{"formula": "GaN(0001), with three F for every four top Ga atoms", "xc": "HSE06//r2SCAN+rVV10", "remark": "the slab has an unscreened polarization field; a thin slab's edges, which may be those of its other face", "valence band maximum relative to vacuum [eV]": -8.98, "energy of the bottom of the conduction band, with the vacuum level as zero [eV]": -5.65}
{"formula": "gaseous BMe2(OPh)", "xc": "PBE0-D3(BJ)", "B-C bond distance, center to ligand [Å]": 1.566, "B-O bond distance, center to ligand [Å]": 1.371, "q_IAO of the central B [e]": 0.49, "q(B) of the central atom from Bader analysis [e]": 2.12}
{"formula": "OH-terminated amorphous HfO2 (6.7 OH nm⁻²)", "case": "Cl atom (bonded to B, and to Hf of the surface) of intact adsorbed BCl3, adsorbed at an areal density of 0.84/nm²", "xc": "PBEsol ΔSCF on r2SCAN+rVV10 geometries", "remark": "not checked against measurements; one small patch, and a learned potential made the glass; a bond of the surface opens", "chemical shift ΔEb of the chlorine 2p3/2 binding energy relative to chlorine bonded to boron in BCl3 vapour [eV]": -3.32}
{"formula": "bare α-quartz SiO2(0001), closed by siloxane bridges", "case": "band of the rock of CH3 bonded to C (mixed with the C-C stretch of CH3 bonded to C; the highest in wavenumber of 4 such; 4 modes per cell) at the reacting site after the step Hf(NEtMe)4 → Hf(NEtMe)3* + NEtMe*, cell covering 1.4 square nanometres", "xc": "r2SCAN+rVV10", "remark": "such values missed their lab check in r2SCAN+rVV10; the product may have lower forms", "lowest harmonic frequency in the band [1/cm]": 1067, "harmonic wavenumber of the highest mode in the band [1/cm]": 1099}
{"formula": "clean (111) facet of Cu", "case": "(cyclopentadienyl)tris(dimethylamido)hafnium adsorbed on a full inhibitor layer of 1,2,4-triazole (bound by triazole → C2H2N3* + ½ H2; 5.4 per nm²), cell footprint 1.48 nm²", "xc": "transition-state theory on r2SCAN+rVV10", "remark": "not checked against measurements; with estimated vibrations", "kB T² d ln k_des/dT for molecular desorption at 250 °C [eV]": 1.37, "log10 A (s⁻¹), molecular desorption, 250 °C": 19.5, "150 °C rate constant for desorption as the intact molecule, as log10(k/s⁻¹)": 3.2, "250 °C rate constant for desorption as the intact molecule, as log10(k/s⁻¹)": 6.3, "350 °C rate constant for desorption as the intact molecule, as log10(k/s⁻¹)": 8.4}
{"formula": "gas-phase reaction MoOCl4 + HOSiH2OSiH2OH → MoO(OSiH2OSiH2OH)Cl3 + HCl", "case": "second reactant: a molecular model of a pair of neighbouring silanols; surface modeled: silica", "xc": "ωB97X-D3(BJ)", "remark": "the new group bends back onto the metal, which a surface may not allow", "distance between the newly bonded Mo and O atoms in the first product [Å]": 1.84, "Mayer bond order (MBO) of the newly formed Mo–O bond in the first product": 1.01, "first product's Hirshfeld charge on molybdenum [e]": 0.87}
{"formula": "wurtzite AlN with Ca on 16.7% of the cation sites and Ti on 16.7% of the cation sites", "case": "(0001) film at -2% biaxial strain, one quasi-random Al32Ca8Ti8N48 cell", "xc": "r2SCAN+rVV10", "effective coordination of Al atoms": 3.9, "average bond distance of Al to its bonded neighbors [Å]": 1.888, "effective coordination of Ca atoms": 4.0, "average bond distance of Ca to its bonded neighbors [Å]": 2.252, "effective coordination of Ti atoms": 3.9, "average bond distance of Ti to its bonded neighbors [Å]": 1.912}
{"formula": "near-interfacial V_O defect with one H atom added, a-SiO2 on a-InGaZnO4, model #2", "case": "3.2 Å from interface 1 on the amorphous InGaZnO4 side", "xc": "HISS", "remark": "one site in one model; a metastable level in HSE06; the passivant doesn't stay bonded at the defect; includes a wider rearrangement of the stack; the same calculation in HSE06 missed its lab check", "+2/+1 trap level above the valence band edge of amorphous InGaZnO4 [eV]": 1.69}